LAK on r2SCAN geometries predicts that an In atom (bonded to 5 O; 3.73 Å from the defect) at interstitial H (charge -1; as H on metal; nearest metals Zn at 1.6 Å, Zn at 1.8 Å, Ga at 3.0 Å, Zn at 3.4 Å and Zn at 3.4 Å) in amorphous InGaZnO4 (cooled at 3 K/ps) (remark: such values missed their lab check, which had only other elements; a learned potential made the glass; usually not the lowest form at this charge; includes a lasting rearrangement of the glass) has a ¹¹⁵In quadrupole coupling C_Q (eQV_zz/h) of 209 MHz.